melt-quenched amorphous InGaZnO4 (quench rate 3 K/ps), O atom (neighbours Ga at 1.87 Å (which has 4 O), In at 2.17 Å (5 O), In at 2.20 Å (5 O), Zn at 2.36 Å (4 O)), defect-free, quenched sample 3, 1 eV broadening, energy scale calibrated to ZnO's measured peak
functional: r2SCAN with a full core hole
remark: not checked against measurements; a learned potential made the glass
absolute height of the 1st of 3 peaks in the oxygen K-edge absorption spectrum: 1.08 Mb
peak absorption cross section at the oxygen K edge (2nd peak out of 3): 0.76 Mb
oxygen K-edge X-ray absorption cross section at peak 3 of 3: 0.39 Mb